Simulation summary

Q: What does DFT (r2SCAN) give for Ta at the Rh(111)‖3C-SiC(111) coincidence interface, SiC being Si-terminated (most stable site, one solute atom per 0.75 nm², matched at 4:3 surface cells, rotated by 30°, SiC strained by 0.7% and 0.7%) (remark: an idealized interface, with no sites tried inside the SiC)?
A: The shortest Ta-Rh distance from the solute is 2.64 Å, the Bader charge of the Ta solute is 1.62 e, the Hirshfeld magnetic moment of the Ta solute is 0.00 μB and the Voronoi volume of the Ta solute is 13.8 Å³.